lithium thallium chloride (LiTlCl4) in No. 12, two-dimensional crystal, 2L | r2SCAN+D4 | mean electron mass 0.55 electron masses
double perovskite La2MgGeO6, point defect Gd_La, 1 out of 6 | HSE06 | net spin moment of the cell 7 μB | largest spin moment on one atom 6.853 μB
Ir-Pt-Ga compound Ir3PtGa4 in No. 123 | r2SCAN | lattice constant a 2.908 Å | lattice constant c 13.37 Å
titanium antimonide (TiSb) in No. 198 | r2SCAN | density 7.184 g/cm³ | mean distance to the nearest neighbour 2.790 Å | lattice constant a 5.393 Å | mean distance from Sb to its 13 nearest neighbours 3.099 Å
Nb2Ru3Ni3Al4 in P1, neutral Al vacancy (next to 5 Al, 1 Nb, 4 Ni and 4 Ru), 36-atom cell | r2SCAN | largest shift of a host atom 0.108 Å
Co2Ni3Cu in P-3m1 | PBEsol | density of states within about 0.4 eV of the Fermi level 1.224 states/eV per atom | spin polarisation near the Fermi level -62.09 % | largest spin moment on one atom 1.698 μB
Mg-Sc-Ga compound MgScGa in No. 157, point defect Sn_Ga (next to 6 Mg and 3 Sc), 1 out of 9 | r2SCAN | substitution energy 0.37 eV
MgY3Zn4 in R-3m | PBEsol | density of states within about 0.4 eV of the Fermi level 0.637 states/eV per atom